r²SCAN predicts that D022 vanadium trialuminide (under +6.75% shear between [100] and [001]) has a mean distance to the closest neighbouring atom of 2.636 Å, a shortest bond length from V to its first coordination sphere of 2.648 Å and a d_max from V to its first coordination shell of 2.889 Å.
r²SCAN predicts that tetragonal PdNiSn4 (P4/mmm, no. 123) (in the unit cell of PdAuSn4) has a mean distance to the closest neighbouring atom of 2.840 Å and a ⟨dNN⟩ (Ni site, 8-fold coordination) of 2.830 Å.
GGA-PBEsol gives tetragonal Sr10MgCd (I4/mmm, no. 139) (in the unit cell of Ca10MgCd) a mean distance to the closest neighbouring atom of 3.578 Å and an average distance from the Sr site to its first coordination shell of 3.793 Å.
r²SCAN gives TiZn5 (Cmmm) (on the lattice of HfZn5) a mean distance to the closest neighbouring atom of 2.680 Å and a ⟨dNN⟩ (Ti site, 12-fold coordination) of 2.803 Å.